With r²SCAN-D4//rev-vdW-DF2, we obtain for solid Ni(C12H28NP2SeTe)2 (C12H28NP2SeTe has SMILES CC(C)P(=[Se])(N=P([Te-])(C(C)C)C(C)C)C(C)C) (molecular crystal, space group P-1, 1 formula unit per primitive cell) (remark: the same calculation in rev-vdW-DF2 missed its lab check on differences between like compounds) a static sublimation energy (no vibrations) of 194.0 kJ/mol, a sublimation enthalpy at 298 K of 192.2 kJ/mol and a D4 dispersion part of the static sublimation energy of 138.6 kJ/mol.

With r²SCAN-D4//rev-vdW-DF2, we obtain for the sublimation 2 Zn(C4H7O2)2(s) → Zn2C16H28O8(g) (C4H7O2 has SMILES CC(C)C(=O)[O-]) (chain structure, space group P21, 4 formula units per primitive cell) (remark: the same calculation in rev-vdW-DF2 missed its lab check on differences between like compounds; the volume may be wrong, to judge by measurements) a static sublimation energy (no vibrations) of 236.7 kJ/mol and a sublimation enthalpy at 298 K (estimated as the static energy minus 2RT) of 231.7 kJ/mol.

Calculations on the solid-to-gas transition of Ir<sub>4</sub>F<sub>20</sub> (molecular crystal, space group P21/c, 2 formula units per primitive cell, hypothetical packing copied from the Rh analogue) with PBE0-D4//rev-vdW-DF2 (remark: the same calculation in rev-vdW-DF2 missed its lab check on differences between like compounds) yield a static sublimation energy (no vibrations) of 108.6 kJ/mol, a sublimation enthalpy at 298 K of 103.7 kJ/mol and a D4 dispersion part of the static sublimation energy of 130.3 kJ/mol.

Calculations on solid Al(iPr-guan)(NMe2)2 (molecular crystal, space group P21/c, 4 formula units per primitive cell) with PBE0-D4//rev-vdW-DF2 (remark: the same calculation in rev-vdW-DF2 missed its lab check on differences between like compounds) yield a static sublimation energy (no vibrations) of 93.8 kJ/mol, a sublimation enthalpy at 298 K (estimated as the static energy minus 2RT) of 88.9 kJ/mol and a D4 dispersion part of the static sublimation energy of 101.7 kJ/mol.